First-principles data

Formula & Symmetry & System & Functional & Result \\
\hline
YScSe₃ & Cmcm, #63 & - & HSE06, on the structure from r2SCAN+rVV10 & high-frequency dielectric constant (HSE06) 8.24 \\
Ag₂GaBSe₄ & I4̄, #82 & - & Meep, on r2SCAN with the gap of HSE06 & 193 nm extinction ratio as a wire-grid polarizer 30.1 dB; transmittance of the wire-grid polariser at a wavelength of 193 nm 27 % \\
Cu₂CdGeSe₂S₂ & Pmn2₁, #31 & - & hybrid DFT (HSE06) & calculated electronic band gap 1.42 eV \\
Ta₂Ni₃Se₈ & Pbam, #55 & - & r2SCAN's bands fitted to HSE06's (with spin-orbit coupling) & E_CBM − E_VBM of the bands used (HSE06+SOC) 0.85 eV \\
Ce₂OS₂ & P2₁/c, #14 & - & DFT (r2SCAN) & formation energy from the elements -2.91 eV per atom \\
YAu₂Si₂ & I4/mmm, #139 & - & DFT (r2SCAN) & hyperbolic window width ΔE 0.00 eV; chroma C* 2; CIE L* 76; CIELAB a* -2; color coordinate b* -1; minimum principal-axis plasma energy ħω_p,min 4.92 eV \\
YNi3Si2 & P6/mmm & (21-31) surface & DFT (r2SCAN) & work function φ 4.12 eV \\
Ca₂Ga₂SeS₄ & P3̄m1, #164 & - & HSE06+D3 & V/N 22.4 A^3/atom \\